{"formula": "tetragonal Ca2AlO4", "sg": "I4/mmm, #139", "xc": "hybrid DFT (HSE06)", "DOS within ~0.2 eV of EF [states/eV per atom]": 0.669}
{"formula": "HfMo3Ga2C2", "sg": "P3m1", "xc": "r2SCAN+SOC", "DOS within ~0.2 eV of EF [states/eV per atom]": 0.426}